Calculated properties

We ran vdW-DF2 on Vac_Fe× in Fe2HfB2 [I4/mmm, No. 139] (periodic cell with 40 atoms) and found that its DOS near EF (about ±0.4 eV) is 0.624 states/eV per atom, its spin polarization ratio near the Fermi energy is -9.92 %, its net μ_spin per cell is 3.247 μ_B and its largest atomic spin magnetic moment is 1.606 μ_B.
When Sn_Ga in GaSc3O [P6_3/mmc, No. 194] (on 1 of 6 sublattice sites) is calculated with DFT (r2SCAN), the unit cell dimension a is 6.152 Å, the c-axis length is 5.117 Å, the avg. dopant–NN distance (12 neighbors) is 3.119 Å and the atomic volume change ΔΩ/Ω0 is 1.190 %.
We ran hybrid DFT (HSE06) on the (001) surface of Mg4Pt2Ga3 [C2/m] (10.9 Å film) (remark: doubtful: it includes the strain energy of another functional's geometry) and found that its surface energy per unit area is 1.0 J m⁻².
When As_Te (2-fold site) in a sheet of germanium monotelluride (GeTe) (on 1 of 16 sublattice sites) is calculated with rev-vdW-DF2, the work function is 4.7 eV.
We ran BEEF-vdW on CoRhLa6 [R-3, No. 148] (remark: doubtful: it includes the strain energy of another functional's geometry) and found that its formation energy from the elements is -0.2 eV/atom.
We ran WC on a thin (001)-oriented layer of PdTiP (ca. 11 Å thick, in the ordered crystal's own setting, outermost Ti sites occupied by Hf) and found that its work function is 3.5 eV.
We ran DFT (LDA) on the (001) facet of CoLaGe2 [Cmcm, No. 63] (10.5-Å-thick slab) and found that its DOS near EF (about ±0.2 eV) is 0.901 states/eV per atom and its largest atomic spin magnetic moment is 0.000 μ_B.
We ran HSE12s+SOC on the (001) facet of InNiCoSb [P2_1, No. 4] (15.3-Å-thick slab) (remark: doubtful: it includes the strain energy of another functional's geometry) and found that its surface energy per unit area is 0.1 J m⁻².
When Vac_Ga× (site 7 of 7) in AlGa7Se8 [P3m1, No. 156] (periodic cell with 48 atoms) is calculated with HSE06+D3(BJ), the calculated widest band gap in the vicinity of the Fermi level is 0.692 eV and the calculated ε(lowest unoccupied) − ε(highest occupied) is 0.000 eV.
When SnAg6Mg8 [R-3, No. 148] is calculated with DFT (PBEsol), the bulk elastic modulus is 59 GPa.
We ran hybrid DFT (HSE06) on Ca_Co in C15 Co2Ti [Fd-3m, No. 227] (on 1 of 16 sublattice sites) and found that its DOS near EF (about ±0.4 eV) is 0.786 states/eV per atom.
When the (110) facet of CuAg3La4 [P4/mmm, No. 123] (13.1-Å-thick slab) is calculated with DFT (r2SCAN), the work function is 2.8 eV.
When MgAl2Se4 [R-3m] is calculated with HSE03+SOC, the electron band mass is 0.20 m_0.
When the (010) facet of Co2La6N [C2/m, No. 12] (3.8-Å-thick slab) is calculated with hybrid DFT (HSE06), the DOS near EF (about ±0.2 eV) is 0.827 states/eV per atom.
We ran HSEsol+SOC on the (110) surface of Sc3HfCu2 [P4/mmm] (9.0 Å film) and found that its work function is 3.4 eV.
When Vac_Fe× in AuPd2Fe [P4/mmm, No. 123] (periodic cell with 32 atoms) is calculated with hybrid DFT (HSE06), the net μ_spin per cell is 29.39 μ_B and the largest atomic spin magnetic moment is 3.756 μ_B.
When Vac_Zn× (4-fold site) in Ga5Zn3Sr2 [P-4m2, No. 115] (30-atom supercell, referenced to the pure elements) is calculated with DFT (r2SCAN), the formation energy E_f is 1.0 eV.
When the (110) facet of Ru5TaSi4 [P4/mmm, No. 123] (4.1-Å-thick slab) is calculated with HISS, the calculated Eg is 0.0 eV.
We ran rVV10 on S_Se× (site 3 of 3) in Zn5CdS3Se3 [Cm, No. 8] (36-atom supercell, referenced to the pure elements) (remark: doubtful: it includes the strain energy of another functional's geometry) and found that its formation energy E_f is -0.5 eV.
When In substituting for Cd in alpha-Cs2CdI4 [P21/m] (1 in 4) is calculated with r2SCAN+D3(BJ)-ATM, the energy of substitution is 1.0 eV.
We ran DFT (LDA) on Se_Sn× in SnPb2SeTe2 [P3m1, No. 156] (periodic cell with 24 atoms) (remark: doubtful: the moment doesn't fit the electron count, so bands are partly filled on this k-mesh) and found that its net μ_spin per cell is 1.231 μ_B and its largest atomic spin magnetic moment is 0.436 μ_B.
We ran DFT (PBEsol) on In2Pd4LaSr9 [C2/m, No. 12] (far configuration) and found that its DOS near EF (about ±0.4 eV) is 0.648 states/eV per atom.
When Ti_Cu in copper(II) molybdate-III [P-1, No. 2] (on 1 of 4 sublattice sites) is calculated with PBEsol+DMFT (remark: not the ground state), the largest screened d-shell local moment in the paramagnetic phase is 0.865 μ_B and the largest instantaneous d-shell magnetic moment is 1.647 μ_B.
When W_Mo in thallium(I) molybdate (Tl2MoO4) [C2, No. 5] (on 1 of 4 sublattice sites) is calculated with WC (remark: doubtful: it includes the strain energy of another functional's geometry), the energy of substitution is -0.6 eV.